Simulation summary

| formula | space group | system | theory | remark | isotropic component of the ¹⁷⁷Hf hyperfine tensor [MHz] | ¹⁷⁷Hf anisotropic hyperfine parameter b (A∥ = a + 2b) [MHz] |
|---|---|---|---|---|---|---|
| monoclinic hafnium dioxide | - | F–Si complex (F_O–Si_Hf), charge 0, spin 1/2, on the O site with 3 Hf at a mean 2.08 Å, about C1 symmetry, nucleus: Hf with 7 O at 2.03 to 2.24 Å, 3.48 Å from the atom with the most spin | r2SCAN on HSE06 geometries | the isotropic part lacks core polarization | 8.89 | 0.72 |
| ordered Hf0.5Zr0.5O2 | Pc, no. 7 | La–H complex (La_Zr–H_i), polar orthorhombic phase, Hf and Zr in alternate (001) planes, charge -1, spin 1/2, about C1 symmetry, nucleus: Hf with 7 O at 2.06 to 2.23 Å, 3.37 Å from the atom with the most spin | DD-PBE0 on HSE06 geometries | hardly checked against measurements for such a metal; this charge is never the stable one; the isotropic part lacks core polarization | 22.9 | -0.89 |